gas-phase formation of SiBr2(CH3)2 and Al(CH3)2Br from SiBr3CH3 and Al(CH3)3 via ligand exchange | r2SCAN-D4//ωB97X-D3(BJ) (remark: not checked against measurements) | ΔH of reaction at 298 K -96.9 kJ/mol
gas-phase ligand exchange SiBr4 + Al(N(CH3)2)3 → SiBr3N(CH3)2 + Al(N(CH3)2)2Br | PBE0-D3(BJ)//ωB97X-D3(BJ) (remark: not checked against measurements) | ΔH of reaction at 298 K -78.5 kJ/mol